First-principles data

transition-state theory on HSE06-D3(BJ)//r2SCAN+rVV10 run on Ge(001)-(2×1) with all other surface sites capped by H, reaction Si3H8(g) → Si2H5* + SiH3* (dissociative adsorption; Si2H5 goes to the Ge atom and SiH3 to the Sn atom) at neighbouring atoms of two dimers in one row (bare Ge and bare Sn), 2.56 nm² surface cell (remark: r2SCAN+rVV10 missed its lab check on barriers; a lower path may exist) finished: log10 of the rate in s⁻¹ per unoccupied site for gas-phase reactant at 1 Torr crossing the barrier at 300 °C = 1.8, log10 of the rate in s⁻¹ per unoccupied site for gas-phase reactant at 1 Torr crossing the barrier at 400 °C = 1.5, log10 of the rate in s⁻¹ per unoccupied site for gas-phase reactant at 1 Torr crossing the barrier at 500 °C = 1.3, base-10 logarithm of the rate constant (s⁻¹) at 300 °C, with the adsorbed state as the initial state = 6.8, base-10 logarithm of the rate constant (s⁻¹) at 400 °C, with the adsorbed state as the initial state = 7.5, base-10 logarithm of the rate constant (s⁻¹) at 500 °C, with the adsorbed state as the initial state = 8.1